First-principles data

compound	case	method	remark	free-electron density normalized to the dopant density (n/N_dop)
Si-doped α-Ga2O3 (space group R-3c), 1.56% Si on the Ga sublattice, 6.5×10²⁰ cm⁻³	non-SOC calculation, ordered array of neutral impurities, host at its undoped r2SCAN lattice constants	r2SCAN	not checked against measurements	1